Formula	Symmetry	Case	measured	Functional	Remark	Compression modulus [GPa]
AlCoTa	Cmmm, #65	-	-	MACE-MPA-0 (machine-learned potential)	-	174
ordered HgS0.8Se0.2	Cm, #8	-	-	MACE-MPA-0 (machine-learned potential)	-	46
PtSnTe4	P-3m1, #164	-	-	PBE+D3(BJ)	-	60
fcc Fe	Fm-3m, #225	-	bulk modulus = 127 GPa (fcc, zero-pressure term of linear pressure fit, synchrotron X-ray diffraction)	DFT (PBE)	not the ground state	212
GaSc3Ge	Pm-3m, #221	-	-	PBE+rVV10L	-	60
Ta3Hf2O10	C2/m, #12	-	-	MACE-MPA-0 (machine-learned potential)	-	289
LuGa3O6	R3, #146	-	-	SevenNet-l3i5 (machine-learned potential)	-	170
InFe3O6	R3	-	-	PET-OMat-S (machine-learned potential)	-	172
AlTi2Hf2N5	Imm2, #44	-	-	MACE-MPA-0 (machine-learned potential)	-	259
Zn3V	Pm-3m, #221	-	-	DFT (PBE)	-	120
CuMg3O4	Pm-3m, #221	-	-	r2SCAN meta-GGA	-	180
Ta	Im-3m	at 2 GPa	Ta (bcc, Im-3m) at ambient pressure: bulk modulus = 196.3 GPa (polycrystal, 298 K)	BLYP	-	195
ordered PbS0.4Se0.6	R-3m, #166	-	-	PET-OMat-S (machine-learned potential)	-	47
Ga2YLaO6	P4/mmm, #123	-	-	SevenNet-0 (machine-learned potential)	-	180
MgCu2-type Al2Ca	-	-	bulk modulus = 47 GPa	PBEsol+D3(BJ)	-	65
Cu4PtLu	F-43m, #216	-	-	PET-OMat-S (machine-learned potential)	-	136